Formula  Space group  Functional  Result
tetragonal Ti$_{3}$Mo$_{2}$Rh  P4/mmm, No. 123  r²SCAN  mean atomic volume 15 Å^3/atom
orthorhombic VMo  Imma, No. 74  GGA-PBEsol  lowest zone-center optical phonon frequency (negative if imaginary) 203.7 cm^-1; electron-phonon coupling constant λ 0.290; electronic mean free path ℓ at room temperature 10.94 nm